DFT results

Formula	Space group	System	Functional	Result
(0001) Ti3W4 surface	R-3m	12.7 Å film	WC	density of states within about 0.2 eV of the Fermi level 0.975 states/eV per atom
(100) LaRhNiSi2 surface	I-4m2	6.1 Å film	PBEsol	density of states within about 0.2 eV of the Fermi level 0.757 states/eV per atom
(110) Co4ZnGa3 surface	P4/mmm	6.0 Å film	HSE06	density of states within about 0.2 eV of the Fermi level 0.209 states/eV per atom; spin polarisation near the Fermi level 13.17 %; largest spin moment on one atom 1.801 μB
(110) Sr2Ca2Mg surface	I4/mmm	14.7 Å film	r²SCAN+SOC	density of states within about 0.2 eV of the Fermi level 1.020 states/eV per atom